DFT results

Compound	Symmetry	System	Theory	Lowest total energy found for defects 4.44 Å apart minus that of the nearest pair in the 0 charge state [eV]	Lowest total energy found for defects 4.77 Å apart minus that of the nearest pair in the 0 charge state [eV]
2H-molybdenum disulfide	P63/mmc, #194	Cl-N pair (ClS–NS)	r2SCAN meta-GGA	0.26	0.51